Calculated properties

RPBE//r²SCAN+rVV10 gives the reaction HF(g) → HF(surface, split or whole) on initially bare diamond(100), with symmetric dimers (2×1), after adsorbing 7.9 HF per nm² (1.01 nm² cell) (remark: r2SCAN+rVV10 missed its lab check on metals; r2SCAN+rVV10's magnetism here may be an artefact) a mean energy of reaction for building up this coverage from zero of -2.66 eV and a mean energy of reaction for raising the coverage from 4.0 per nm² to this value of -2.59 eV.